DFT results

## Ca4Bi6O13 (calcium bismuth oxide) in Amm2
r2SCAN meta-GGA results
mass density: 7.19 g cm⁻³
E_compound − E_competing phases: 4 meV/atom
crystal binding energy relative to isolated atoms: 4.55 eV atom⁻¹